Simulation summary

Task: estimate the r2SCAN molecular dynamics result for the recoil ejection of AlCl2 from the surface of α-Al2O3(0001), initially bare, with O replaced by 2 Cl at 5.1 per nm² (AlCl2 recoiling as a unit along the outward normal, bound to the surface by 2 Al–Cl bonds, its Al initially 1.59 Å below the uppermost atom, 1.37 nm² supercell at 0 K) (remark: not checked against measurements).
Answer: estimated residual outward kinetic energy of AlCl3 after escape, for a recoil energy of 4.992 eV 0.72 eV and estimated residual outward kinetic energy of AlCl3 after escape, for a recoil energy of 7.831 eV 3.02 eV